Simulation summary

Calculations on Pd4MnPt5Ni4 (space group Amm2) with DFT (r2SCAN) yield a DOS within ~0.4 eV of E$_{F}$ of 0.966 states/eV per atom, a spin polarisation in the vicinity of the Fermi level of -31.38 %, a maximum local spin moment of 4.164 μ_B and an E$_{mix}$ (ref. Pd$_{2}$Pt$_{3}$Ni$_{2}$ and Pd$_{2}$Mn$_{3}$Ni$_{2}$, both I4mm) of -116.1 meV per atom. Calculations on BaAu$_{11}$Zn intermetallic (space group P$\bar{1}$, triclinic) with DFT (r2SCAN) yield a DOS within ~0.4 eV of E$_{F}$ of 0.268 states/eV per atom. Calculations on germanium incorporated on the chromium sublattice in CrIr$_{3}$ intermetallic (space group Pm$\bar{3}$m, cubic) (substituted fraction x = 1/8) with DFT (PBEsol) yield a DOS within ~0.4 eV of E$_{F}$ of 0.743 states/eV per atom, a spin polarisation in the vicinity of the Fermi level of 29.14 % and a maximum local spin moment of 1.696 μ_B. With WC, we obtain for Ni4Zn3Ge (space group Fmmm) a DOS within ~0.4 eV of E$_{F}$ of 0.483 states/eV per atom. With DFT (PBEsol), we obtain for a neutral As-on-Te antisite in YAsTe (space group P4/nmm) (48-atom cell) (remark: doubtful: the cells may differ in a second way, such as a distortion that only some of them made, so their differences needn't come from the stated change) a DOS within ~0.4 eV of E$_{F}$ of 0.325 states/eV per atom. Calculations on a neutral Tl-on-Cl antisite (site 2 of 2) in AgCuTl2Cl6 (space group I4/mmm) (30-atom cell) with r²SCAN+SOC yield a DOS within ~0.4 eV of E$_{F}$ of 0.244 states/eV per atom. With MGGAC, we obtain for Sc2AsSb (space group P4/mmm) a DOS within ~0.4 eV of E$_{F}$ of 0.105 states/eV per atom. With r²SCAN+rVV10, we obtain for Pt$_{2}$SSe$_{2}$Te (space group Cm, monoclinic) a DOS within ~0.4 eV of E$_{F}$ of 0.198 states/eV per atom. With hybrid DFT (HSE06), we obtain for lithium incorporated on the nickel sublattice in Zr$_{4}$FeNi intermetallic (space group I422, tetragonal) (substituted fraction x = 1/4) a DOS within ~0.4 eV of E$_{F}$ of 0.744 states/eV per atom. With AM05, we obtain for K3TiTa2O9 (space group P-3m1) a DOS within ~0.4 eV of E$_{F}$ of 0.379 states/eV per atom. With TM, we obtain for Pb substituting for Ti (site 3 of 3) in Hf2Ti5N7 (space group R-3m) (20% Pb) a DOS within ~0.4 eV of E$_{F}$ of 0.293 states/eV per atom. With DFT (PBEsol), we obtain for a neutral Ti-on-Al antisite in Ti3Co2Al3 (space group P-62m) (24-atom cell) a DOS within ~0.4 eV of E$_{F}$ of 0.808 states/eV per atom. With DFT (LDA), we obtain for Zr substituting for Ta in D022 TaAl3 (space group I4/mmm) (20% Zr) a DOS within ~0.4 eV of E$_{F}$ of 0.221 states/eV per atom. With DFT (LDA), we obtain for a neutral V vacancy in VSnS4 (space group Imma) (36-atom cell) a DOS within ~0.4 eV of E$_{F}$ of 0.492 states/eV per atom, a spin polarisation in the vicinity of the Fermi level of 7.69 %, a total spin magnetic moment of the cell of 0.531 μ_B and a maximum local spin moment of 0.517 μ_B. Calculations on W substituting for Sc in Sc2NO (space group R-3m) (1 in 26) with r²SCAN+SOC yield a DOS within ~0.4 eV of E$_{F}$ of 0.257 states/eV per atom. Calculations on a neutral vacancy on the palladium sublattice (next to 3 Lu and 6 Sn) in LuPdSn intermetallic (space group P31m, trigonal) (27 atoms per supercell) with DFT (r2SCAN) yield a DOS within ~0.4 eV of E$_{F}$ of 0.390 states/eV per atom.